We ran harmonic transition-state theory on r2SCAN+rVV10//rev-vdW-DF2 on the reaction Ti(N(CH3)2)2(Cp)* → Ti(N(CH3)2)(Cp)* + N(CH3)2* on Al-terminated Al3Ti(110) (remark: the same calculation in rev-vdW-DF2 missed its lab check on barriers; may include the slab's own magnetism) and found that its log10 of the forward rate constant in s⁻¹ (200 °C) is 8.0, its log10 of the forward rate constant in s⁻¹ (300 °C) is 9.0 and its log10 of the forward rate constant in s⁻¹ (400 °C) is 9.6. When an isolated pair of neutral Si and Ir atoms (lowest electronic state found, relative to the separate atoms) is calculated with scalar-relativistic ωB97M-V (remark: not checked against measurements; lacks spin-orbit coupling, which matters here), the interaction energy (0.9 Å apart) is 189.2 eV, the interaction energy (1 Å apart) is 117.1 eV, the interaction energy (1.1 Å apart) is 71.45 eV, the interaction energy (1.2 Å apart) is 43.11 eV, the interaction energy (1.3 Å apart) is 25.25 eV and the interaction energy (1.4 Å apart) is 13.77 eV. We ran r2SCAN on 4H-SiC (P63mc) with a substitutional Ge concentration of 3.0×10²¹/cm³ (6.25% of Si lattice sites) (periodic array of neutral dopants, site beside 4 C (hexagonal), at the undoped r2SCAN lattice, site symmetry 3m) (remark: not checked against measurements; another form is close in energy, and other methods may prefer it) and found that its lattice strain along c if the cell were freed is 0.313 %, its lattice strain perpendicular to c if the cell were freed is 0.313 %, its linear lattice strain per dopant density is 1.03 Å³ and its calculated change in the band gap from the dopants' lattice strain alone is 0.001 eV. We ran r2SCAN+rVV10 on carbon adsorbed on Cu(100) at a coverage of 0.25 monolayer (remark: the added element's arrangement is assumed) and found that its d-band centre of top-layer Cu relative to the Fermi level is -3.12 eV. We ran rev-vdW-DF2 on a 4-atom Pt nanocluster on the hydroxylated α-Al2O3(0001) surface carrying 15.3 bridging OH per nm² (most stable cluster geometry obtained, surface reaction not included) (remark: the same calculation in r2SCAN+rVV10 missed its lab check; the program warned about an electronic state) and found that its energy to detach one atom as an isolated adatom is 2.06 eV and its binding energy per atom against free atoms (positive if bound) is 3.48 eV. We ran transition-state theory with Eckart tunneling on PW6B95-D3(BJ)//ωB97X-D3(BJ) on the vapor-phase conversion of Co(CH2CHCH2)(CO)3 and SiH2Cl2 into CoCl(CO)3 and SiH2ClCH2CHCH2 by exchange of ligands (remark: not checked against measurements; needs a change of spin, so may be far slower) and found that its log10 of the rate constant in cm³ molecule⁻¹ s⁻¹ (100 °C, triplet path, high-pressure limit) is -28.3, its log10 of the rate constant in cm³ molecule⁻¹ s⁻¹ (200 °C, triplet path, high-pressure limit) is -25.1, its log10 of the rate constant in cm³ molecule⁻¹ s⁻¹ (300 °C, triplet path, high-pressure limit) is -23.0 and its log10 of the rate constant in cm³ molecule⁻¹ s⁻¹ (400 °C, triplet path, high-pressure limit) is -21.5. We ran ωB97X-D3(BJ) on gaseous RhS2⁺ (triplet, rearranged, cation of: rhodium disulfide) (remark: a ground state's spin is unsure) and found that its harmonic wavenumber (mode 1 of 3 in ascending order) is 289 cm-1, its harmonic wavenumber (mode 2 of 3 in ascending order) is 364 cm-1 and its harmonic wavenumber (mode 3 of 3 in ascending order) is 726 cm-1. When an O atom (bonded to 1 In, 1 Ga and 2 Zn; 3.77 Å from the defect) at an O vacancy (charge 0; the missing O was bonded to 3 In and 1 Zn; nearest metals In at 1.7 Å, Zn at 2.0 Å, In at 2.5 Å, In at 2.9 Å and In at 2.9 Å) in a-InGaZnO4 at a low density of 5.53 g/cm³ is calculated with r2SCAN (remark: such values missed their lab check; a learned potential made the glass), the quadrupole coupling C_Q of ¹⁷O is 2.26 MHz and the field-gradient asymmetry η is 0.33. We ran HSE06 on r2SCAN geometries on a Zn atom (bonded to 4 O; 3.82 Å from the defect) at an O vacancy (charge +2; the missing O was bonded to 1 In and 3 Zn; nearest metals Zn at 1.8 Å, Zn at 2.7 Å, In at 3.1 Å, Zn at 3.5 Å and Ga at 3.6 Å) in amorphous In-Ga-Zn oxide (In:Ga:Zn = 2:1:2) (remark: such values missed their lab check; a learned potential made the glass; includes a lasting rearrangement of the glass) and found that its quadrupole coupling C_Q of ⁶⁷Zn is 20.0 MHz. We ran r2SCAN with semicore states on an In atom (bonded to 6 O at 2.08 to 2.54 Å) in amorphous indium gallium zinc oxide with an atomic ratio of In:Ga:Zn = 3:1:1 (melt-quench model no. 3, without defects) (remark: such values missed their lab check, which had only other elements; a learned potential made the glass) and found that its quadrupole coupling C_Q of ¹¹⁵In is -213 MHz. We ran r2SCAN on tetragonal (P42/nmc) Hf0.5Zr0.5O2 with La on 6.25% of the cation sites and compensating vacancies on 1.56% of the O sites (clamped to the polar phase's (111) plane at +3% biaxial strain, in its own lowest orientation, one quasi-random Hf15Zr15La2O63 cell) (remark: the same calculation in r2SCAN+rVV10 missed its lab check; the tetragonal cell is distorted, and is tetragonal only on average) and found that its energy relative to the polar Pca21 film is 12.6 meV per formula unit. We ran ωB97M-V/SMD//B3LYP-D4 on the aqueous cleavage of the Si-Si bond of SiF3-Si(SiH3)3 (a cluster model of silicon) by OH⁻ (3 further explicit waters, etchant at 1 mol/L, associative path) (remark: this method missed its lab check) and found that its electronic energy of the fourth transition state relative to the separated reactants (H transfer) is -93.8 kJ/mol and its electronic energy of the product complex relative to the separated reactants is -242.9 kJ/mol. When an isolated system of one neutral neon atom and one neutral ruthenium atom (energies in the center-of-mass system, collision at zero impact parameter, lowest state found) is calculated with scalar-relativistic PBE0 (remark: not checked against measurements), the distance of closest approach (at 1 eV) is 2.069 Å, the distance of closest approach (at 3 eV) is 1.770 Å, the distance of closest approach (at 10 eV) is 1.451 Å, the distance of closest approach (at 30 eV) is 1.191 Å, the distance of closest approach (at 100 eV) is 0.914 Å and the distance of closest approach (at 300 eV) is 0.682 Å. We ran DLPNO-CCSD(T)/CBS//B3LYP-D4 plus ωB97M-V/SMD solvation on the solution-phase reaction Si(CH3)3(OSiF3) + HF → Si(OH)(CH3)3 + SiF4 (solvent: water) (solutes in molecular (undissociated) form, 1 M in pure water, implicit solvation only) (remark: checked against only a few measurements; the continuum hydrates HF too weakly) and found that its Gibbs energy of reaction at 25 °C is -1.7 kJ/mol. When a Ga atom (neighbours O at 1.87, 1.91, 1.92, 2.01 and 2.06 Å; nearest metal Ga at 3.11 Å; 3.82 Å from the defect) at interstitial H (charge 0; as H on metal; nearest metals Zn at 1.8 Å, Ga at 2.6 Å, Ga at 2.7 Å, Ga at 2.8 Å and Ga at 2.9 Å) in amorphous oxide of Ga and Zn in the atomic ratio 1:1 is calculated with r2SCAN (remark: a learned potential made the glass; this form is never the stable one in HSE06), the net s spin on the atom (in its PAW sphere) is -0.001 electrons, the net p spin on the atom (in its PAW sphere) is -0.001 electrons and the net d spin on the atom (in its PAW sphere) is 0.001 electrons. When Al on Ni's site paired with one Ni vacancy in NiAl [Pm-3m] is calculated with r2SCAN (remark: not checked against measurements), the migration volume is 3.1 Å³, the Vineyard attempt frequency is 8.8 THz and the magnitude of the saddle's imaginary frequency is 2.3 THz. When AlB2-type VB2 [P6/mmm] (r2SCAN lattice parameters and atomic positions) is calculated with LAK, the ballistic conductance per area (across the (0001) plane) is 1.18 ×10¹⁵ S/m², the ballistic conductance per area (across the (10-10) plane) is 0.991 ×10¹⁵ S/m², the ballistic conductance per area (across the (11-20) plane) is 0.994 ×10¹⁵ S/m² and the ballistic conductance per area (across the (10-11) plane) is 1.05 ×10¹⁵ S/m². When a free-standing (111) film of 3 cation layers cut from monoclinic (P21/c) HfO2 (bare) is calculated with r2SCAN+rVV10 (remark: not checked against measurements), the surface energy (mean of both faces) is 1.71 J/m2, the energy relative to the bulk monoclinic (P21/c) phase is 861.9 meV per cation and the magnitude of the difference between its faces' vacuum levels is 0.00 eV. We ran r2SCAN+rVV10 on CF2 adsorbed on bare TiN(111), ending in Ti (coverage 1.08 per nm², intact) (remark: this method missed its lab check; the slab's magnetism is unchecked; the slab's magnetism is probably much exaggerated; at best metastable, as a reacted form is lower in r2SCAN+rVV10) and found that its adsorption energy (negative if bound) is -3.45 eV. We ran PBEsol on the band of the antisymmetric stretch of H bonded to two Si (one mode per cell) at the reacting site after the step H* + H* → H2(g) (with both atoms from the first of two neighbouring top atoms that aren't dimerised (SiH-H and SiH-H); each site atom also has an outer H) on H-covered Si(001)-2×1 (2.4 nm² cell) (remark: the product may have lower forms) and found that its harmonic wavenumber is 1538 cm-1. We ran a collision-limit estimate on r2SCAN-D4//PBE0-D3(BJ) on the gas-phase reaction GaMe2(NH2) → GaMe2 + NH2 (remark: not checked against measurements) and found that its log10 of an upper bound on the high-pressure rate constant in s⁻¹ (200 °C) is -22.7, its log10 of an upper bound on the high-pressure rate constant in s⁻¹ (300 °C) is -15.6 and its log10 of an upper bound on the high-pressure rate constant in s⁻¹ (400 °C) is -10.7. When H incorporated on the O sublattice (H_O) in β-Ga2O3 (O site (CN = 3, 2 tetrahedral Ga neighbors), Q = +1, w/o free-carrier scattering, defect conc. 1E20/cm3) is calculated with PBEsol (partly with r2SCAN force constants) + T-matrix and Boltzmann transport (remark: the same calculation in r2SCAN missed its lab check on dopants that give free carriers; the defect's scattering is probably a little low), the mean phonon-defect scattering rate (1.5 THz) is 0.99 ns⁻¹, the mean phonon-defect scattering rate (2 THz) is 3.4 ns⁻¹, the mean phonon-defect scattering rate (3 THz) is 53 ns⁻¹, the mean phonon-defect scattering rate (4 THz) is 42 ns⁻¹ and the mean phonon-defect scattering rate (6 THz) is 64 ns⁻¹. We ran ωB97M(2) with measured sublimation enthalpies on the reaction MoH2Cp2(g) + 6 O3(g) → Mo(s) + 8 CO2(g) + 2 CO(g) + 6 H2(g) (remark: the same calculation in ωB97M-V missed its lab check) and found that its reaction enthalpy at 298 K is -47.91 eV. When H migration by the interstitial mechanism in RhSi [Pnma] is calculated with PBEsol on rescaled r2SCAN geometries (remark: not checked against measurements), the migration barrier for diffusion along [010] (without zero-point energy) is 0.51 eV and the migration barrier for diffusion along [010] (with zero-point energy from r2SCAN) is 0.55 eV.